Calculations on tetragonal Mg$_6$SbAsN$_2$ in P4/mmm with HSE06 yield a theoretical least direct gap of 1.69 eV, a theoretical band gap with spin-orbit coupling of 1.58 eV, a density of 3.94 g/cm³ and an energy above competing phases of 7 meV/atom.
With HSE06, we obtain for Sr2TaCu3P4 in P-3m1 a theoretical band gap of 0.0 eV.
Calculations on trigonal potassium copper selenide (KCu$_8$Se$_8$) in P$\bar{3}$m1 with r2SCAN+rVV10, for the best-conducting or the mean polarisation yield an energy of the lowest plasmon for the best-conducting or the mean polarisation of 2.01 eV.
Calculations on tetragonal Li$_2$CaGeO$_4$ in I$\bar{4}$2m with a calculation of effective masses (r2SCAN on HSE06's structure, without spin-orbit coupling) yield a hole mass in the lightest direction of 2.93 mₑ, a hole mass in the heaviest direction of 3.26 mₑ, a holes' distance to the next band at their edge of 0.27 eV, an electrons' least distance to the next band, among the states near their edge of 1.95 eV and a holes' least distance to the next band, among the states near their edge of 0.19 eV.
With r2SCAN, we obtain for trigonal BaPtGeH in P3m1 a volume of 21 Å³/atom.
Calculations on rhombohedral radium ruthenium chloride (RaRuCl$_6$) in R$\bar{3}$m with r2SCAN+rVV10 yield a theoretical band gap of 0.6 eV.
Calculations on VSbO4 in P21/m with HSE06 yield a theoretical least direct gap of 3.46 eV.
Calculations on BiGeSbO6 in P312 with r2SCAN yield a density of 7.23 g/cm³, an energy above competing phases of 4 meV/atom and a cohesive energy of 4.47 eV/atom.
Calculations on tetragonal yttrium copper germanide (YCu$_2$Ge$_2$) in I4/mmm with PBEsol yield a phonon-limited resistivity at 300 K along the best direction of 12.06 μΩ cm, a ratio of the highest to the lowest resistivity by direction of 1.04, a phonon-limited resistivity at 77 K by Ziman's formula of 2.09 μΩ cm, a rise of the phonon-limited resistivity with temperature at 300 K of 0.36 % per K, a Drude lifetime of the electrons at 300 K of 16.4 fs and a plasma energy in PBEsol of 4.91 eV.
With r2SCAN, we obtain for trigonal strontium indium lead hydride (SrInPbH) in P3m1 a density of 6.66 g/cm³, an energy above competing phases of 58 meV/atom and a cohesive energy of 2.77 eV/atom.
With PBE, we obtain for orthorhombic yttrium gallium germanide (Y$_3$GaGe$_2$) in Cmcm a formation energy of -0.8 eV/atom.
With r2SCAN+rVV10, we obtain for tetragonal sodium barium phosphide (NaBaP) in P4/nmm a theoretical Kane energy of the transition across the least direct gap of 1.63 eV.
Calculations on tetragonal RbIn$_3$ intermetallic in P4/nmm with r2SCAN+rVV10 yield a magnetic moment of 0.0 μB/atom.
Calculations on orthorhombic CsRbBr$_5$Cl in Pmn2$_1$ with G0W0@r2SCAN (with r2SCAN's spin-orbit coupling added) yield a theoretical least direct gap by G0W0 with spin-orbit coupling of 4.69 eV and a theoretical excess of the least direct gap over the band gap by G0W0 with spin-orbit coupling of 0.09 eV.
Calculations on CdBe2Br6 in Pmm2 with r2SCAN+rVV10 yield a lowest optical vibration of 20 cm⁻¹, a highest vibration at Γ, with the longitudinal shift of 580 cm⁻¹ and a total width of the hyperbolic ranges of 209 cm⁻¹.
Calculations on Cs2NaGaAs2 in Ibam with r2SCAN+rVV10 yield a static dielectric constant of 11.
Calculations on cubic SrTl intermetallic in Pm$\bar{3}$m with r2SCAN+rVV10 yield a density of 7.40 g/cm³ and a cohesive energy of 2.68 eV/atom.
With HSE06, we obtain for orthorhombic InSbO$_4$ in Cmmm a magnetic moment of 0.0 μB/atom.
With r2SCAN+rVV10, we obtain for Rb3TlCl4 in Im-3m a volume of 29 Å³/atom.
With r2SCAN, we obtain for α-Ga4GeO8 in C2/m an electronic permittivity of 3.62, a lowest optical vibration at Γ of 110 cm⁻¹ and a highest vibration at Γ, with the longitudinal shift of 821 cm⁻¹.
Calculations on monoclinic ordered TlI$_{1.5}$Br$_{0.5}$ in C2/m with G0W0@r2SCAN (with r2SCAN's spin-orbit coupling added) yield a theoretical least direct gap by G0W0 with spin-orbit coupling of 2.55 eV and a theoretical excess of the least direct gap over the band gap by G0W0 with spin-orbit coupling of 0.25 eV.
With r2SCAN, we obtain for cubic hafnium ruthenium telluride (HfRuTe) in F$\bar{4}$3m a density of 11.02 g/cm³, an energy above competing phases of 65 meV/atom and a cohesive energy of 5.70 eV/atom.
With phonons alone in r2SCAN, at 300 K, we obtain for hexagonal CaThGa$_4$ intermetallic in P6/mmm a mean free path of electrons at 300 K in r2SCAN of 5.2 nm.
With r2SCAN, of the electrons alone, at long wavelengths, we obtain for LiBe2F5 in C2221 a birefringence of 0.013 and a refractive index of 1.332.